Within r²SCAN shifted to the HSE06 gap, RbPdF4 (C2/c) is found to have a long-wavelength refractive index of 1.82, a clamped-ion dielectric permittivity ε(∞) of 3.32, a refractive index at 589 nm of 1.97, a Δn (long-wavelength limit) of 0.138, a birefringence at 589 nm of 0.287 and an absorption threshold for vertical transitions at α = 1 μm⁻¹ of 2.71 eV. LaPd2Ge3 (#139) was studied in r2SCAN meta-GGA, where its DOS at the Fermi level equals 0.47 per eV per atom.